Computed values

We ran PBEsol on the (100) surface of Cu2SiSSe2 [Cmc21] (11.4 Å film) and found that its ionization potential is 4.98 eV. When CoV<sub>11</sub> [Immm] is calculated with r2SCAN+rVV10, the volume is 12.8 Å³ per atom. When PtPd<sub>3</sub>Co<sub>4</sub> [Cm] is calculated with PBEsol, the calculated band gap is 0.00 eV. We ran r2SCAN+D3(BJ)-ATM on neutral Al on the Sb site (Al<sub>Sb</sub>) (next to 4 Ga) in ordered Ga<sub>0.75</sub>Al<sub>0.25</sub>As<sub>0.5</sub>Sb<sub>0.5</sub> [Pm] (vs. pure elements, 32 atoms/cell) and found that its formation energy is 1.74 eV. We ran r2SCAN on Fe3Co5 [P3m1] (remark: doubtful) and found that its volume is 11.2 Å³ per atom. When the (11-20) surface of Ti2GaC [R-3m] (4.6 Å film) is calculated with HSE06, the work function is 3.68 eV. We ran r2SCAN on the (110) face of tetragonal Au4MnY [P4/mmm] (5.0-Å-thick slab) and found that its surface energy is 0.90 J/m². When a sheet of SnTeS<sub>4</sub> [C2/m] (5L) is calculated with r2SCAN+D3(BJ)-ATM+SOC (remark: doubtful: the cell may not be fully relaxed), the ionization potential is 5.95 eV. When the AlGa<sub>2</sub>ScO<sub>6</sub> (001) surface [C2/c] (5.2 Å thin film) is calculated with HISS, the calculated band gap is 5.32 eV. When Cd at the Ta position (Cd<sub>Ta</sub>) in M-yttrium orthotantalate [C2/c] (substitution level 1/4) is calculated with r2SCAN, the substitution energy is 12.42 eV. When Ti<sub>3</sub>La<sub>4</sub>O<sub>12</sub> [R-3] is calculated with MACE-MPA-0 (machine-learned potential), the formation energy is -3.50 eV per atom. We ran HSE06 on a neutral Mn vacancy (site 2 of 2) in SrMnBi2 [C2] (32-atom cell) and found that its largest spin moment on one atom is 4.255 μB.